Within DFT-HSE06, Sc3MnS4 in Pm-3m (remark: doubtful: it includes the strain energy of another functional's geometry) is found to have a ScS–MnS mixing energy (Fm-3m endmembers as reference) of 10.10 meV/atom.